transition-state theory on rev-vdW-DF2//r2SCAN+rVV10 predicts that the reaction Mo(PhEt)2 → Mo(PhEt)* + PhEt (Mo(PhEt)2 = bis(ethylbenzene)molybdenum) on AlN(0001) with three NH2 and one NH3 per four surface Al atoms (in-plane cell area 1.00 nm², pressure of the gas 10 Pa) (remark: this method missed its lab check on sticking probabilities; a higher saddle may lie on the way; a lower path may exist; a structure isn't fully relaxed; an unconfirmed saddle; from a constrained structure, not a true saddle; the polar slab has an unscreened field) has a log10 of the reaction probability per collision (250 °C) of -15.9.
transition-state theory on rev-vdW-DF2//r2SCAN+rVV10 predicts that the reaction Mo(PhEt)2 → Mo(PhEt)* + PhEt (Mo(PhEt)2 = bis(ethylbenzene)molybdenum) on 4H-SiC(0001):H (one Si–H bond per topmost Si) (in-plane cell area 0.98 nm², pressure of the gas 10 Pa) (remark: this method missed its lab check on sticking probabilities; a lower path may exist; a structure isn't fully relaxed; on the hexagonally stacked one of this polytype's two terraces) has a log10 of the reaction probability per collision (250 °C) of -20.0.
transition-state theory on HSE06-D3(BJ)//r2SCAN+rVV10 predicts that the reaction Si-H* + MoOCl4 → Si-MoOCl3* + HCl on hydrogen-terminated silicon (110) surface with one H atom on each topmost Si (in-plane cell area 1.25 nm², pressure of the gas 10 Pa) (remark: r2SCAN+rVV10 missed its lab check on sticking probabilities; a lower path may exist; a spin crossing wasn't calculated; its electronic state is in doubt) has a log10 of the reaction probability per collision (250 °C) of -5.6.
transition-state theory on r2SCAN+rVV10 predicts that the reaction Mn(EtCp)2 → C14H17Mn* + H* (by C-H scission, on the surface's metal atoms; Mn(EtCp)2 = bis(ethylcyclopentadienyl)manganese) on bare TiN(100) slab (in-plane cell area 1.16 nm², pressure of the gas 10 Pa) (remark: this method missed its lab check on sticking probabilities; crowded by its periodic images; the gas's spin state is unsure; with estimated vibrations) has a log10 of the reaction probability per collision (250 °C) of 0.0.